Li2Ba7Sn2P12O40 (space group P-1) by HSE06 => ΔEf -2.63 eV/atom